{"compound": "Mo3ReS8", "space_group": "P-6m2", "system": "at 1.5 GPa", "method": "GFN1-xTB (tight binding)", "remark": "doubtful: it relaxed to a cell whose proportions differ from the given one's by over 8%", "volume [Å³/atom]": 17.3}
{"compound": "IrSi2", "space_group": "Fm-3m, cubic", "system": "-1.2% uniaxial strain along [001]", "method": "optB88-vdW", "lowest optical phonon at the zone centre (negative if imaginary) [cm⁻¹]": 237.7}
{"compound": "LiSbTi2S6", "space_group": "R3, rhombohedral", "system": "+1.5% uniaxial strain along [0001]", "method": "PBE", "mean electron effective mass [m_e]": 1.07}
{"compound": "PdCoFe2B2", "space_group": "Cm, monoclinic", "method": "SevenNet-0 (machine-learned potential)", "lowest optical phonon at the zone centre (negative if imaginary) [cm⁻¹]": 125.0}